gaseous SiMe2Br, name: bromodimethylsilicon / ωB97X-D3(BJ) / net Hirshfeld charge on the Si atom: 0.27 e / Hirshfeld charge per methyl ligand: -0.07 e / net Hirshfeld charge on the Br atom: -0.14 e / Hirshfeld spin on Si: 0.71 / Hirshfeld fragment spin population per methyl ligand: 0.09 / Hirshfeld spin on Br: 0.10
gaseous SiMe3(CH2Ph)⁺, doublet, cation of: (benzyl)trimethylsilane / ωB97X-D3(BJ) / net Hirshfeld charge on the Si atom: 0.44 e / least positive Hirshfeld (stockholder) charge on one coordinated methyl group: -0.03 e / most positive Hirshfeld charge of an individual coordinated methyl group: -0.01 e / Hirshfeld charge on the benzyl ligand: 0.62 e / Hirshfeld spin on Si: 0.09 / lowest spin population on any one methyl ligand from Hirshfeld analysis: 0.01
gaseous SiF2ClI, name: chlorodifluoroiodosilane / ωB97X-D3(BJ) / net Hirshfeld charge on the Si atom: 0.45 e / Hirshfeld atomic charge of each F: -0.18 e / net Hirshfeld charge on the Cl atom: -0.08 e / net Hirshfeld charge on the I atom: -0.01 e
gaseous SiF3(OiPr)⁻, doublet, anion of: trifluoro(isopropoxy)silane / ωB97X-D3(BJ) (remark: the ion is at best metastable) / net Hirshfeld charge on the Si atom: 0.21 e / least positive fluorine partial atomic charge (Hirshfeld): -0.31 e / highest net charge on an individual fluorine atom from Hirshfeld population analysis: -0.28 e / Hirshfeld charge of the isopropoxy group: -0.33 e / Hirshfeld spin on Si: 0.70 / lowest spin population on an individual fluorine atom from Hirshfeld analysis: 0.03